{"formula": "Zr2TiAl3", "sg": "P63/mmc", "case": "(10-10) surface, 14.0 Å film", "xc": "rev-vdW-DF2", "N(E) within ~0.2 eV of E_F [states/eV per atom]": 1.088}